First-principles data

Within DFT (r2SCAN), an In atom (bonded to 5 O; 3.79 Å from the defect) at an O vacancy holding two H (charge +2; as one H on metal and a hydroxyl; the missing O was bonded to 2 In and 1 Zn; nearest metals In at 2.0 Å, In at 2.3 Å, Zn at 2.7 Å, Ga at 3.4 Å and Ga at 3.6 Å) in a-InGaZnO4 (remark: not checked against measurements; a learned potential made the glass; the structure isn't a minimum in HSE06; without the cell's charged background, about 0.2 eV higher per unit of positive charge; with the core hole its sign may differ) is found to have an In 1s binding energy shift in the initial-state approximation, relative to the In mean in the pristine film of -0.06 eV and an initial-state chemical shift of the In 1s XPS binding energy from the same atom's defect-free value of -0.13 eV. Within DFT (r2SCAN), an In atom (bonded to 6 O; 3.07 Å from the defect) at interstitial H (charge -1; as a hydroxyl; nearest metals Ga at 2.4 Å, In at 2.8 Å, In at 3.0 Å, In at 3.1 Å and In at 3.1 Å) in amorphous indium gallium zinc oxide with an atomic ratio of In:Ga:Zn = 10:1:1 (remark: not checked against measurements; a learned potential made the glass; metals trap two of the electrons, and in HSE06 such forms are almost never as stable as charge +1; includes a lasting rearrangement of the glass; without the cell's charged background, about 0.2 eV higher per unit of positive charge; with the core hole its sign may differ) is found to have an In 1s binding energy shift in the initial-state approximation, relative to the In mean in the pristine film of -0.76 eV and an initial-state chemical shift of the In 1s XPS binding energy from the same atom's defect-free value of -0.03 eV. An In atom (bonded to 6 O; 2.68 Å from the defect) at interstitial H (charge +1; as a hydroxyl; nearest metals Zn at 2.4 Å, In at 2.5 Å, In at 2.7 Å, Ga at 3.0 Å and In at 3.0 Å) in amorphous In-Ga-Zn oxide (In:Ga:Zn = 3:1:2) was studied in DFT (r2SCAN) (remark: not checked against measurements; a learned potential made the glass; without the cell's charged background, about 0.2 eV higher per unit of positive charge; with the core hole its sign may differ), where its In 1s binding energy shift in the initial-state approximation, relative to the In mean in the pristine film equals -0.19 eV and its initial-state chemical shift of the In 1s XPS binding energy from the same atom's defect-free value equals 0.18 eV. Within DFT (r2SCAN), an In atom (bonded to 5 O; to 6 O without the defect; 3.06 Å from the defect) at interstitial H (charge +1; as a hydroxyl; nearest metals Ga at 2.4 Å, Ga at 2.4 Å, In at 2.9 Å, In at 3.1 Å and Ga at 3.1 Å) in amorphous indium gallium zinc oxide with an atomic ratio of In:Ga:Zn = 2:2:1 (remark: not checked against measurements; a learned potential made the glass; without the cell's charged background, about 0.2 eV higher per unit of positive charge; with the core hole its sign may differ) is found to have an In 1s binding energy shift in the initial-state approximation, relative to the In mean in the pristine film of -0.17 eV and an initial-state chemical shift of the In 1s XPS binding energy from the same atom's defect-free value of 0.12 eV. Within DFT (r2SCAN), an In atom (bonded to 5 O; to 6 O without the defect; 2.59 Å from the defect) at an O vacancy (charge +2; the missing O was bonded to 4 In; nearest metals In at 1.9 Å, In at 2.3 Å, In at 2.6 Å, In at 2.8 Å and In at 3.0 Å) in a-In2O3 (remark: not checked against measurements; a learned potential made the glass; without the cell's charged background, about 0.2 eV higher per unit of positive charge; with the core hole its sign may differ) is found to have an In 1s binding energy shift in the initial-state approximation, relative to the In mean in the pristine film of 0.34 eV and an initial-state chemical shift of the In 1s XPS binding energy from the same atom's defect-free value of -0.21 eV. An In atom (bonded to 4 O; to 5 O without the defect; 2.58 Å from the defect) at an O vacancy (charge 0; the missing O was bonded to 3 In and 1 Zn; nearest metals In at 1.8 Å, In at 2.0 Å, Zn at 2.1 Å, In at 2.6 Å and Ga at 3.3 Å) in amorphous In-Ga-Zn oxide (In:Ga:Zn = 2:1:1) was studied in DFT (r2SCAN) (remark: not checked against measurements; a learned potential made the glass; with the core hole its sign may differ), where its In 1s binding energy shift in the initial-state approximation, relative to the In mean in the pristine film equals 0.53 eV and its initial-state chemical shift of the In 1s XPS binding energy from the same atom's defect-free value equals 0.47 eV. An In atom (neighbours O at 2.06, 2.17, 2.22 and 2.34 Å; H at 1.93 and 1.94 Å; nearest metal In at 2.88 Å; 1.93 Å from the defect) at an O vacancy holding two H (charge 0; as two H on metals; the missing O was bonded to 2 In and 2 Zn; nearest metals In at 2.2 Å, In at 2.2 Å, Zn at 2.6 Å, Zn at 3.1 Å and In at 3.7 Å) in amorphous indium gallium zinc oxide with an atomic ratio of In:Ga:Zn = 2:1:2 was studied in DFT (r2SCAN) (remark: not checked against measurements; a learned potential made the glass; with the core hole its sign may differ), where its In 1s binding energy shift in the initial-state approximation, relative to the In mean in the pristine film equals -0.09 eV and its initial-state chemical shift of the In 1s XPS binding energy from the same atom's defect-free value equals -0.36 eV. An In atom (bonded to 6 O; 3.13 Å from the defect) at interstitial H (charge -1; as H on metal; nearest metals In at 1.9 Å, In at 2.0 Å, Ga at 3.0 Å, In at 3.1 Å and In at 3.4 Å) in amorphous In-Ga-O with In:Ga = 3:1 was studied in DFT (r2SCAN) (remark: not checked against measurements; a learned potential made the glass; usually not the lowest form at this charge; includes a lasting rearrangement of the glass; without the cell's charged background, about 0.2 eV higher per unit of positive charge; with the core hole its sign may differ), where its In 1s binding energy shift in the initial-state approximation, relative to the In mean in the pristine film equals -0.14 eV and its initial-state chemical shift of the In 1s XPS binding energy from the same atom's defect-free value equals 0.25 eV. An In atom (bonded to 6 O; 2.51 Å from the defect) at interstitial H (charge -1; as a hydroxyl; nearest metals In at 2.3 Å, In at 2.5 Å, Zn at 2.5 Å, In at 2.6 Å and In at 2.8 Å) in amorphous indium gallium zinc oxide with an atomic ratio of In:Ga:Zn = 4:2:3 was studied in DFT (r2SCAN) (remark: not checked against measurements; a learned potential made the glass; metals trap two of the electrons, and in HSE06 such forms are almost never as stable as charge +1; without the cell's charged background, about 0.2 eV higher per unit of positive charge; with the core hole its sign may differ), where its In 1s binding energy shift in the initial-state approximation, relative to the In mean in the pristine film equals 0.02 eV and its initial-state chemical shift of the In 1s XPS binding energy from the same atom's defect-free value equals 0.15 eV. An In atom (bonded to 5 O; 3.62 Å from the defect) at interstitial H (charge +1; as a hydroxyl; nearest metals Zn at 2.3 Å, Ga at 2.4 Å, Ga at 2.7 Å, Zn at 2.9 Å and Zn at 3.1 Å) in amorphous indium gallium zinc oxide with an atomic ratio of In:Ga:Zn = 1:1:2 was studied in DFT (r2SCAN) (remark: not checked against measurements; a learned potential made the glass; includes a lasting rearrangement of the glass; without the cell's charged background, about 0.2 eV higher per unit of positive charge; with the core hole its sign may differ), where its In 1s binding energy shift in the initial-state approximation, relative to the In mean in the pristine film equals 0.42 eV and its initial-state chemical shift of the In 1s XPS binding energy from the same atom's defect-free value equals -0.05 eV. Within DFT (r2SCAN), an In atom (with a share of the trapped electrons; neighbours O at 2.10, 2.37 and 2.41 Å; nearest metal In at 3.01 Å; 1.69 Å from the defect) at an O vacancy (charge 0; the missing O was bonded to 3 In and 1 Zn; nearest metals In at 1.7 Å, In at 1.9 Å, Zn at 2.2 Å, In at 2.7 Å and In at 3.5 Å) in amorphous In-Ga-Zn oxide (In:Ga:Zn = 5:1:3) (remark: not checked against measurements; a learned potential made the glass; with the core hole its sign may differ) is found to have an In 1s binding energy shift in the initial-state approximation, relative to the In mean in the pristine film of 0.72 eV and an initial-state chemical shift of the In 1s XPS binding energy from the same atom's defect-free value of 0.38 eV.